{"compound": "restructured form of adsorbate-free C54-TiSi2(001) after adsorbing 7.7 Br per nm²", "system": "cell area 1.57 nm²", "method": "r²SCAN+rVV10", "remark": "a rebuilt layer, which a real surface needn't reach", "⟨q_Bader⟩ before modification, lifted surface Ti bonded to 4 added Br [e]": 1.20, "mean net Bader charge after modification, lifted surface Ti atoms bonded to 4 added Br atoms [e]": 1.62, "mean d(Ti–Si) of intact back bonds before modification (lifted surface Ti bearing 4 added Br) [Å]": 2.591, "⟨d(Ti–Si)⟩ after modification (unbroken back bonds, lifted surface Ti bound to 4 added Br) [Å]": 2.603}
{"compound": "HfZrO4", "space_group": "P21, no. 4", "system": "Y_Zr, ordered alloy", "method": "DD-RSH-CAM", "displacement of Y from the lattice site in charge state +1 [Å]": 0.07}